First-principles data

Formula  Space group  Theory  Formation energy per atom [eV atom⁻¹]
Mg₂ZrN₂  P3̄m1, #164  DFT (PBEsol)  -1.1
Cs₂PbCl₄Br₂  I4/mmm, #139  DFT (PBEsol)  -1.4